Within HSE06 on r2SCAN geometries, the (0001) I1 intrinsic stacking fault in Al1 N1 [P63mc] (biaxially compressed by 2% in the plane) is found to have a fault-induced potential step ΔV (electron potential energy), crossing towards the cation face of -0.229 eV.
The 3SSF(5,3) stacking fault on the (0001) basal plane of C1 Si1 [P63mc] (polytype 4H (Ramsdell), Zhdanov stacking sequence running towards the Si face) was studied in LDA on r2SCAN geometries, where its fault-induced potential step ΔV (electron potential energy), crossing towards the cation face equals -0.250 eV.
Within HSE06 on r2SCAN geometries, the coherent twin boundary on (111) in InAs [F-43m] (a rotation twin) is found to have a fault-induced potential step ΔV (electron potential energy), crossing towards the cation face of 0.014 eV.
Within PBEsol on r2SCAN geometries, the coherent twin boundary on (111) in CdTe [F-43m] (a rotation twin, under 2% compressive biaxial strain in the plane) is found to have a fault-induced potential step ΔV (electron potential energy), crossing towards the cation face of -0.001 eV.
The 3-layer microtwin on (111) in Ga1 Sb1 [F-43m] (both boundaries taken together) was studied in LDA on r2SCAN geometries, where its fault-induced potential step ΔV (electron potential energy), crossing towards the cation face equals -0.019 eV.
Within PBEsol on r2SCAN geometries, the (0001) I1 intrinsic stacking fault in Cd1 S1 [P63mc] (compressed by 3% perpendicular to the plane, with the work term for that constant stress included) is found to have a fault-induced potential step ΔV (electron potential energy), crossing towards the cation face of -0.049 eV.
The coherent twin interface on the (111) plane in Te1 Zn1 [F-43m] (ortho-twin, ε⊥ = −3%, work term at constant σ⊥ included) was studied in HSE06 on r2SCAN geometries, where its fault-induced potential step ΔV (electron potential energy), crossing towards the cation face equals -0.011 eV.
Within LDA on r2SCAN geometries, the ISF lying in the (111) plane of As1 B1 [F-43m] (ε⊥ = +3% (tension positive), energies as enthalpies at the resulting constant normal stress) is found to have a fault-induced potential step ΔV (electron potential energy), crossing towards the cation face of -0.038 eV.
The extrinsic stacking fault (ESF) on (111) in Ga1 N1 [F-43m] was studied in PBEsol on r2SCAN geometries, where its fault-induced potential step ΔV (electron potential energy), crossing towards the cation face equals 0.164 eV.
Within PBEsol on r2SCAN geometries, the coherent twin interface on the (111) plane in As1 Ga1 [F-43m] (ortho-twin, ε⊥ = −3%, work term at constant σ⊥ included) is found to have a fault-induced potential step ΔV (electron potential energy), crossing towards the cation face of 0.001 eV.
The ISF lying in the (111) plane of S1 Zn1 [F-43m] (2% biaxial tensile strain in the plane) was studied in HSE06 on r2SCAN geometries, where its fault-induced potential step ΔV (electron potential energy), crossing towards the cation face equals 0.055 eV.
Within LDA on r2SCAN geometries, the (0001) I1 intrinsic stacking fault in In1 N1 [P63mc] (ε⊥ = +3% (tension positive), energies as enthalpies at the resulting constant normal stress) is found to have a fault-induced potential step ΔV (electron potential energy), crossing towards the cation face of -0.062 eV.
The ISF lying in the (111) plane of Al1 As1 [F-43m] (ε⊥ = +3% (tension positive), energies as enthalpies at the resulting constant normal stress) was studied in PBEsol on r2SCAN geometries, where its fault-induced potential step ΔV (electron potential energy), crossing towards the cation face equals 0.035 eV.
The (0001) I1 intrinsic stacking fault in Be1 O1 [P63mc] (ε⊥ = +3% (tension positive), energies as enthalpies at the resulting constant normal stress) was studied in LDA on r2SCAN geometries, where its fault-induced potential step ΔV (electron potential energy), crossing towards the cation face equals -0.096 eV.
The four-layer ABAB-stacked (hexagonal) inclusion on (111) in Ga1 P1 [F-43m] (both boundaries taken together) was studied in LDA on r2SCAN geometries, where its fault-induced potential step ΔV (electron potential energy), crossing towards the cation face equals -0.034 eV.
The four-layer ABAB-stacked (hexagonal) inclusion on (111) in Be1 Se1 [F-43m] (both boundaries taken together) was studied in LDA on r2SCAN geometries, where its fault-induced potential step ΔV (electron potential energy), crossing towards the cation face equals -0.045 eV.